Computed values

Q: What does PBEsol+SOC give for tetragonal Co2WGe2 in I4/mmm?
A: The D(E) averaged from about 0.2 eV below to about 0.2 eV above EF is 0.896 states/eV per atom.

Task: estimate the PET-OMat-S (machine-learned potential) result for monoclinic Pb2Sn2HgS5 in Cm.
Answer: incompressibility 33 GPa

Task: estimate the TM result for rock salt tin carbide.
Answer: D(E) averaged from about 0.2 eV below to about 0.2 eV above EF 0.411 states/eV per atom and average Fermi velocity 6.466 10⁵ m/s

Task: estimate the r2SCAN meta-GGA result for monoclinic ZrTa3C4 in C2/m (uniaxially strained by +0.8% along [100]).
Answer: D(E) averaged from about 0.2 eV below to about 0.2 eV above EF 0.284 states/eV per atom, strain-induced change in total energy 1.014 meV atom⁻¹ and uniaxial stress (tension positive) 3.738 GPa